DFT results

Formula; System; Theory; Remark; Thermochemical threshold energy at 0 K [eV]
the gas-phase dissociative electron attachment e⁻ + PtOBr → PtO⁻ + Br; -; CCSD(T)//ωB97X-D3(BJ); "not checked against measurements; some of this molecule's thresholds have a large triples correction; a ground state's spin is unsure"; 0.59
gas-phase ion-pair formation e⁻ + SeHMe → SeH⁻ + CH3⁺ + e⁻; -; B2GP-PLYP-D3(BJ)//ωB97X-D3(BJ); not checked against measurements; 10.28
gas-phase dissociative electron attachment e⁻ + SnMe2Et → SnMe2⁻ + C2H5; -; PBE0-D3(BJ)//ωB97X-D3(BJ); not checked against measurements; 0.70
the gas-phase dissociative electron attachment e⁻ + Te(tBu)2 → Te(tBu)⁻ + tBu; -; PBE0-D3(BJ)//ωB97X-D3(BJ); not checked against measurements; 0.08
gas-phase EI fragmentation SOBr2 + e⁻ → [SOBr]⁺ + Br + 2e⁻; -; PBE0-D3(BJ)//ωB97X-D3(BJ); not checked against measurements; 11.14
reaction SiH2(CH=CH2)(g) + e⁻ → SiH2⁻(g) + C2H3(g); -; CCSD(T)//ωB97X-D3(BJ); not checked against measurements; 2.09
gas-phase EI fragmentation FCO + e⁻ → [CF]⁺ + O + 2e⁻; -; ωB97M-V//ωB97X-D3(BJ); not checked against measurements; 15.96
gas-phase dissociative electron attachment e⁻ + AlMe(NH3) → Al(NH3)⁻ (as loosely held pieces) + CH3; -; B2GP-PLYP-D3(BJ)//ωB97X-D3(BJ); not checked against measurements; 2.88
gas-phase EI fragmentation GeCl(OH) + e⁻ → [Ge(OH)]⁺ + Cl + 2e⁻; -; CCSD(T)//ωB97X-D3(BJ); not checked against measurements; 11.12
gas-phase ion-pair formation e⁻ + SnCl3(OPh) → SnCl2(OPh)⁺ (rearranged) + Cl⁻ + e⁻; -; r2SCAN-D4//ωB97X-D3(BJ); not checked against measurements; 7.36
gas-phase ion-pair formation e⁻ + Ta(NtBu)(NMe2) → Ta(NtBu)⁺ + NMe2⁻ + e⁻; -; PBE0-D3(BJ)//ωB97X-D3(BJ); "not checked against measurements; a ground state's spin is unsure"; 10.03
the gas-phase dissociative electron attachment e⁻ + Hf(EtCp)(NMe2)2 → Hf(EtCp)(NMe2)⁻ + NMe2; -; B2GP-PLYP-D3(BJ)//ωB97X-D3(BJ); "not checked against measurements; spin-contaminated"; 3.79
gas-phase dissociative electron attachment e⁻ + SnH2(NCMe) → SnH(NCMe)⁻ (as loosely held pieces) + H; NCMe: acetonitrile; B2GP-PLYP-D3(BJ)//ωB97X-D3(BJ); not checked against measurements; 1.60
the gas-phase ion-pair formation e⁻ + HfCp2H2 → HfCp2H⁺ + H⁻ + e⁻; -; B2GP-PLYP-D3(BJ)//ωB97X-D3(BJ); not checked against measurements; 8.23
the gas-phase dissociative electron attachment e⁻ + SnH3I → SnH2I⁻ + H; -; PBE0-D3(BJ)//ωB97X-D3(BJ); not checked against measurements; 0.35
formation of the CuCl⁺/F⁻ ion pair in electron collisions with free CuFCl molecules; -; r2SCAN-D4//ωB97X-D3(BJ); "not checked against measurements; an electronic state is unsure"; 10.35
dissociative ionization of gaseous RhFCl2 into RhFCl + Cl⁺ + 2 e⁻ by electron impact; -; CCSD(T)//ωB97X-D3(BJ); not checked against measurements; 14.93
the gas-phase dissociative electron attachment e⁻ + MoCpF2 → MoF2 + Cp⁻; -; B2GP-PLYP-D3(BJ)//ωB97X-D3(BJ); "not checked against measurements; a ground state's spin is unsure"; 1.86
electron-impact dissociative attachment of GaOBr gas forming GaO and Br⁻; -; r2SCAN-D4//ωB97X-D3(BJ); not checked against measurements; -0.14
the gas-phase dissociative ionization e⁻ + BBr3(thf) → BBr3 + THF⁺ + 2 e⁻; thf: tetrahydrofuran; r2SCAN-D4//ωB97X-D3(BJ); not checked against measurements; 9.67
gas-phase dissociative electron attachment e⁻ + GaMe2(vinyl) → GaMe(vinyl)⁻ + CH3; -; CCSD(T)//ωB97X-D3(BJ); not checked against measurements; 2.10
formation of the CF2I⁺/H⁻ ion pair in electron collisions with free CHF2I molecules; -; B2GP-PLYP-D3(BJ)//ωB97X-D3(BJ); not checked against measurements; 11.66
the gas-phase dissociative electron attachment e⁻ + Rh(MeCp)(C2H4)2 → Rh(MeCp)(C2H4)⁻ + C2H4; -; PBE0-D3(BJ)//ωB97X-D3(BJ); not checked against measurements; 0.78
the gas-phase dissociative ionization e⁻ + GeCl2(PH3) → GeCl(PH3)⁺ + Cl + 2 e⁻; -; B2GP-PLYP-D3(BJ)//ωB97X-D3(BJ); not checked against measurements; 10.45